First-principles data

GaAl2N3 (gallium aluminum nitride) (space group Cmc2_1, #36)
functional: DFT (r2SCAN)
E_form: -1.3 eV/atom

ordered AgAsS1.5Se1.5 (space group Cm, #8)
functional: PET-OMat-S (machine-learned potential)
E_form: 0.0 eV/atom

YScO3 (yttrium scandium oxide) (space group R3c, #161)
functional: DFT (LDA)
remark: doubtful: it includes the strain energy of another functional's geometry
E_form: -3.9 eV/atom

AgAuNi4Sn4 (space group Pm)
functional: DFT (PBEsol)
remark: doubtful: it includes the strain energy of another functional's geometry
E_form: -0.2 eV/atom

ordered W0.5Mo0.5SSe (space group Cm, #8)
functional: PBE+D3(BJ)
E_form: -0.8 eV/atom

Zr2TaNb2N5 (zirconium tantalum niobium nitride) (space group Imm2, #44)
functional: DFT (PBE)
E_form: -1.3 eV/atom

NaSi2N3 (space group Cmc2_1, #36)
functional: r2SCAN+D3(BJ)
E_form: -1.3 eV/atom

LuTaO4 (lutetium tantalum oxide) (space group C2/m, #12)
functional: DFT (r2SCAN)
E_form: -3.5 eV/atom

BaSi2 (barium silicide) (space group I4_1/amd, #141)
functional: DFT (PBE)
E_form: -0.3 eV/atom
lab value: BaSi2 (Pnma): formation enthalpy -0.529 eV/atom (298 K)

Bi5SbSe3Te3 (space group P3m1)
functional: r2SCAN+rVV10
E_form: -0.3 eV/atom

HfTiBN (space group R3m, #160)
functional: DFT (PBEsol)
E_form: -1.2 eV/atom

ordered Hf0.5Zr0.5VS4 (space group C2/m, #12)
functional: PET-OMat-S (machine-learned potential)
remark: doubtful: it includes the strain energy of another functional's geometry
E_form: -1.1 eV/atom